Calculated properties

When a periodically ordered alloy containing 1 Bi_Mo per 16 Mo lattice sites in Mo in Im-3m (neutral Mo<sub>15</sub>Bi supercell, space group Pm-3m, uniaxial tension along [100], transverse stresses relaxed) is calculated with r²SCAN, the distance between the Mo-Mo neighbours that the load stretches most (at 0% tensile strain) is 3.265 Å, the distance between the Mo-Mo neighbours that the load stretches most (at 1% tensile strain) is 3.303 Å, the distance between the Mo-Mo neighbours that the load stretches most (at 2.5% tensile strain) is 3.361 Å, the distance between the Mo-Mo neighbours that the load stretches most (at 5% tensile strain) is 3.461 Å, the distance between the Mo-Mo neighbours that the load stretches most (at 7.5% tensile strain) is 3.564 Å and the distance between the Mo-Mo neighbours that the load stretches most (at 10% tensile strain) is 3.671 Å.